According to r²SCAN + spin-orbit coupling, MnFe3Si4 (space group R3) has a m_L(Mn) with spins along the c direction of 0.030 μ_B, a m_L(Fe) with spins along the c direction of 0.035 μ_B, an orbital moment per Mn atom (M ∥ a) of 0.026 μ_B and an orbital moment per Fe atom (M ∥ a) of 0.029 μ_B.
At the r²SCAN + spin-orbit coupling level, trigonal NaTlMoBr₆ (space group No. 163) shows a m_L(Tl) with spins along the c direction of 0.003 μ_B, a m_L(Mo) with spins along the c direction of -0.036 μ_B, a μ_orb of Tl (spins ∥ [110]) of 0.001 μ_B, a μ_orb of Mo (spins ∥ [110]) of -0.033 μ_B and a μ_orb of Br (spins ∥ [110]) of 0.004 μ_B.
At the r²SCAN + spin-orbit coupling level, CsRb2PtO4 (space group Immm) shows an orbital moment per Pt atom (M ∥ a) of -0.004 μ_B and an orbital moment per O atom (M ∥ a) of 0.029 μ_B.
According to r²SCAN + spin-orbit coupling, monoclinic HfVTe₄ (space group No. 10) has a m_orb(Hf) for M ∥ [1 0 0.18] of -0.010 μ_B, a m_orb(V) for M ∥ [1 0 0.18] of -0.019 μ_B, a Hf orbital magnetic moment (spin quantization axis along b) of 0.006 μ_B and a V orbital magnetic moment (spin quantization axis along b) of 0.002 μ_B.
According to r²SCAN + spin-orbit coupling, CrRu2Zn (space group P4/mmm) has a m_L(Ru) with spins along the c direction of 0.045 μ_B and an orbital moment per Ru atom (M ∥ a) of 0.036 μ_B.
At the r²SCAN + spin-orbit coupling level, orthorhombic Ti₄TaCo (space group No. 65) shows a Ta orbital magnetic moment (spin quantization axis along b) of -0.040 μ_B and an orbital moment per Ta atom (M ∥ a) of -0.028 μ_B.
According to r²SCAN + spin-orbit coupling, CaCo4B4 (space group P42/n) has a m_L(Co) with spins along the c direction of 0.013 μ_B and an orbital moment per Co atom (M ∥ a) of 0.011 μ_B.
At the r²SCAN + spin-orbit coupling level, orthorhombic ScVFe (space group No. 74) shows an orbital moment per Fe atom (M ∥ a) of 0.048 μ_B and a m_L(Fe) with spins along the c direction of 0.048 μ_B.
According to r²SCAN + spin-orbit coupling, Ti2Fe3Ir (space group P63/mmc) has a m_L(Ti) with spins along the c direction of -0.076 μ_B, a m_L(Ir) with spins along the c direction of 0.095 μ_B, an orbital moment per Ti atom (M ∥ a) of -0.064 μ_B and an orbital moment per Ir atom (M ∥ a) of 0.027 μ_B.
According to r²SCAN + spin-orbit coupling, triclinic BaFe(BO₃)₂ (space group No. 2) has a m_orb(Fe) for M ∥ [0.83 1 0.49] of 0.002 μ_B and a m_orb(Fe) for M ∥ [−0.70 −0.52 1] of 0.016 μ_B.
According to r²SCAN + spin-orbit coupling, trigonal TaMoCo₄ (space group No. 164) has a m_L(Mo) with spins along the c direction of 0.015 μ_B and an orbital moment per Mo atom (M ∥ a) of 0.010 μ_B.
According to r²SCAN + spin-orbit coupling, tetragonal MnAu₆Sn (space group No. 123) has a m_L(Mn) with spins along the c direction of 0.003 μ_B and an orbital moment per Mn atom (M ∥ a) of 0.008 μ_B.
At the r²SCAN + spin-orbit coupling level, rhombohedral Ta₃NbFe₈ (space group No. 160) shows a m_L(Nb) with spins along the c direction of -0.018 μ_B and an orbital moment per Nb atom (M ∥ a) of -0.032 μ_B.
According to r²SCAN + spin-orbit coupling, V6MnFe (space group P4/mmm) has a m_L(Mn) with spins along the c direction of 0.005 μ_B, a m_L(Fe) with spins along the c direction of 0.033 μ_B, an orbital moment per Mn atom (M ∥ a) of 0.005 μ_B and an orbital moment per Fe atom (M ∥ a) of 0.032 μ_B.
According to r²SCAN + spin-orbit coupling, tetragonal FePd₄ (space group No. 87) has a m_L(Fe) with spins along the c direction of 0.067 μ_B, a m_L(Pd) with spins along the c direction of 0.035 μ_B and an orbital moment per Fe atom (M ∥ a) of 0.067 μ_B.
At the r²SCAN + spin-orbit coupling level, Mg2Co2P (space group P4/mbm) shows a m_L(Co) with spins along the c direction of 0.029 μ_B and an orbital moment per P atom (M ∥ a) of 0.003 μ_B.